With DFT-PBEsol, we obtain for a (011) slab of CdLaNbO7Ti (Imma) (remark: may be polar) an E_surf of 1.34 J m-2.